orthorhombic Co1 Ni4 Si10 (space group Immm), neutral Ni-site vacancy (V_Ni) (site 1 of 2), simulation box of 30 atoms
functional: r2SCAN meta-GGA
electronic density of states near the Fermi level (within about 0.4 eV): 0.245 states/eV per atom